DFT results

## CoSi2 (Fm-3m), Ru impurity, rich limits from the elemental reference phases or the onset of spontaneous vacancy formation, neglecting secondary compound phases
RPBE on r²SCAN geometries results
remark: the same calculation in r2SCAN missed its lab check; this route is in doubt
activation energy for Co-vacancy-mediated diffusion at equilibrium under Co-rich conditions, referenced to the most stable site: 5.15 eV
equilibrium Ea for Co-vacancy-assisted diffusion from the ground-state site, Si-rich: 2.76 eV